When cleavage of the SiCl(NH2)–NH2 bond in gas-phase SiCl(NH2)2 is calculated with r²SCAN-D4//ωB97X-D3(BJ) (remark: not checked against measurements), the bond dissociation energy at 0 K is 2.63 eV.
When the gas-phase dissociation GaCl2(OH) → GaCl(OH) + Cl is calculated with ωB97M-V//ωB97X-D3(BJ) (remark: not checked against measurements), the bond dissociation energy at 0 K is 4.18 eV.
We ran ωB97M-V//ωB97X-D3(BJ) on the reaction SO3(g) → SO2(g) + O(g) (remark: not checked against measurements) and found that its bond dissociation energy at 0 K is 3.43 eV.
We ran PBE0-D3(BJ)//ωB97X-D3(BJ) on the gas-phase dissociation LaCl2(SMe) → LaCl2 + SMe (remark: not checked against measurements) and found that its bond dissociation energy at 0 K is 3.66 eV.